DFT results

compound & symmetry & method & remark & enthalpy of mixing ΔH$_{mix}$ from the I4mm end members BaPdSi$_{3}$ and BaPdGe$_{3}$ [meV/atom] \\
\hline
Ba2Pd2Si3Ge3 & C2 & LDA & doubtful: it includes the strain energy of another functional's geometry & 6.075 \\